Simulation summary

formula & space group & functional & remark & longitudinal acoustic velocity (polycrystalline average) [km s⁻¹] & polycrystalline transverse sound velocity [km s⁻¹] & Debye characteristic temperature from elastic data [K] \\
\hline
HfZr5VSb2 & Amm2 & PBEsol & - & 4.752 & 2.496 & 301.4 \\
Hf4TiVN4 & Cm & PBEsol & - & 5.903 & 3.403 & 484.0 \\
Ta$_{3}$Mo$_{3}$C$_{4}$N$_{2}$ & #3 & PBEsol & - & 7.426 & 4.372 & 658.4 \\
MgAgBi & #216 & PET-OMat-S (machine-learned potential) & - & 3.075 & 1.423 & 162.2 \\
In$_{2}$Al$_{3}$GaP$_{4}$As$_{2}$ & #5 & PET-OMAD-S (machine-learned potential) & - & 5.416 & 2.933 & 343.9 \\
YScZr$_{6}$Cu$_{4}$ & #107 & PBEsol & - & 4.857 & 2.549 & 317.0 \\
FeIr3Zn2 & Cmmm & r2SCAN & - & 4.937 & 2.593 & 362.7 \\
FeRhCu$_{2}$ & #119 & PBEsol & - & 5.458 & 2.724 & 396.9 \\
NaZnHgGaO$_{4}$ & #82 & PBEsol & - & 4.470 & 2.001 & 281.1 \\
GdPd$_{2}$Si$_{2}$ & #69 & r2SCAN & - & 5.156 & 2.706 & 349.3 \\
HfZrMo2O10 & P-1 & PBEsol & doubtful: it relaxed to a cell whose proportions differ from the given one's by over 8% & 3.937 & 2.248 & 288.4 \\
MoW$_{2}$Mn$_{6}$Si$_{3}$ & #12 & PBEsol & - & 6.783 & 3.687 & 537.8 \\
TiV$_{2}$Mo & #225 & PET-MAD-S 1.6 (machine-learned potential) & - & 5.147 & 1.791 & 247.3 \\
Co$_{3}$Al & #139 & r2SCAN & - & 6.410 & 3.529 & 521.5 \\
IrIn2 & Fm-3m & PET-MAD-S 1.6 (machine-learned potential) & - & 3.784 & 1.632 & 197.2 \\
Mn$_{2}$Fe$_{2}$Co$_{3}$ & #44 & PBEsol & doubtful & 6.654 & 3.929 & 596.5 \\